Calculated properties

1. cyclo[CH(SiH)CHCHCHCH] adsorbed on Si-terminated hexagonal MoSi2(10-11): rev-vdW-DF2 nearest surface Mo distance from adsorbate Si 2.65 Å, shortest Si(adsorbate)–Si(surface) bond length 2.71 Å, nearest surface Si distance from adsorbate C 1.93 Å, d_Si–H of the adsorbed species 1.52 Å, d_Si–C of the adsorbed species 1.95 Å, length of the longest C-C bond within the adsorbed species 1.56 Å
2. SiH3CH3 on Si-terminated Mo3Si(110): rev-vdW-DF2 nearest surface Mo distance from adsorbate Si 2.67 Å, shortest Si(adsorbate)–Si(surface) bond length 2.77 Å, nearest surface Mo distance from adsorbate H 1.82 Å, d_C–H of the adsorbed species 1.10 Å, d_C–Si of the adsorbed species 1.89 Å, longest Si-H bond length in the adsorbate 1.71 Å